transition-state theory on HSE06-D3(BJ)//r²SCAN+rVV10 with a ωB97M-V cluster correction run on α-cristobalite SiO2(101) slab with 4.9 single Si–OH groups per square nanometer of surface, reaction O-H* + Ta(NtBu)(NMe2)3 → O-Ta(NtBu)(NMe2)2* + HNMe2 (first ligand exchange), 1.63 nm² cell (remark: r2SCAN+rVV10 missed its lab check on barriers; a barrierless path may exist; a lower path may exist) finished: log10 of the rate constant of crossing the barrier in s⁻¹ (from the adsorbed state, 100 °C) = 10.8, log10 of the rate constant of crossing the barrier in s⁻¹ (from the adsorbed state, 200 °C) = 11.1, log10 of the rate constant of crossing the barrier in s⁻¹ (from the adsorbed state, 300 °C) = 11.4, log10 of the rate constant of crossing the barrier in s⁻¹ (from the adsorbed state, 400 °C) = 11.5